First-principles data

L12 AuAg3 was studied in r²SCAN, where its DOS at the Fermi level equals 0.25 per eV per atom.
AlZn3Ca2 (space group Fmmm, orthorhombic) was studied in r²SCAN, where its DOS at the Fermi level equals 0.57 per eV per atom.
Within r2SCAN+rVV10, AgSn2Bi (space group P4/mmm) is found to have a DOS at the Fermi level of 0.53 per eV per atom.
Within r²SCAN, Sc5Co2 (space group C2/c) is found to have a DOS at the Fermi level of 1.12 per eV per atom.
Within r²SCAN, Sn5Ga3 (space group P4/mmm, tetragonal) is found to have a DOS at the Fermi level of 0.52 per eV per atom.
Fr2Te2Se3 (space group C2/m, monoclinic) was studied in r2SCAN+rVV10, where its DOS at the Fermi level equals 0.072 per eV per atom.
Within r²SCAN, Co5Ge2 (space group P63cm, hexagonal) is found to have a DOS at the Fermi level of 0.81 per eV per atom.
Within r²SCAN, GaHf4C3 (space group P63/mmc, hexagonal) is found to have a DOS at the Fermi level of 0.15 per eV per atom.
AuFr (space group Cmcm, orthorhombic) was studied in r²SCAN, where its DOS at the Fermi level equals 0.014 per eV per atom.
Within r²SCAN, InZr3N (space group C2/m, monoclinic) is found to have a DOS at the Fermi level of 0.37 per eV per atom.
Within r²SCAN, PtMnTi2C (space group P4/mmm, tetragonal) is found to have a DOS at the Fermi level of 0.76 per eV per atom.
Within r²SCAN, Y2Cu2Si3 (space group Cmcm) is found to have a DOS at the Fermi level of 0.21 per eV per atom.
NiCu6Zn5 (space group Immm) was studied in r²SCAN, where its DOS at the Fermi level equals 0.29 per eV per atom.
Within r²SCAN, MoV15 (space group Cmmm, orthorhombic) is found to have a DOS at the Fermi level of 1.45 per eV per atom.
Ca2Co5Ge4 (space group Fmmm) was studied in r²SCAN, where its DOS at the Fermi level equals 0.33 per eV per atom.
Within r²SCAN, Zn2Ag5Sr (space group Immm, orthorhombic) is found to have a DOS at the Fermi level of 0.38 per eV per atom.